First-principles data

Nb(CH3)3Cl2 adsorbed on Si-terminated NbSi2(10-12) precovered with 5.2 I per nm², 1.53 nm² of surface per periodic cell
functional: r²SCAN+rVV10//rev-vdW-DF2
remark: the same calculation in rev-vdW-DF2 missed its lab check on clean surfaces; it binds differently on the clean surface
change in adsorption energy from the clean surface (positive if weaker): 0.99 eV